Simulation summary

Q: What does rev-vdW-DF2 give for CO(ads) → C(ads) + O(ads) on Rh(100)?
A: The C–O distance in the transition state, breaking bond is 1.87 angstrom, the magnitude of the TS imaginary frequency with the slab atoms held fixed is 427 1/cm, the net Bader charge on the adsorbate in the activated complex is -1.01 e and the zero-point energy correction to the forward activation energy is -0.06 eV.

Q: What does rev-vdW-DF2 give for the reaction CH3OH* → CH3* + OH* on Ir(111) precovered with 1.9 (Cp) per nm² (1.61 nm² cell) (remark: the layer has a lower arrangement that the search missed)?
A: The C–O distance in the transition state, breaking bond is 2.11 angstrom, the magnitude of the TS imaginary frequency with the slab atoms held fixed is 532 1/cm, the net Bader charge on the adsorbate in the activated complex is -0.27 e and the zero-point energy correction to the forward activation energy is -0.10 eV.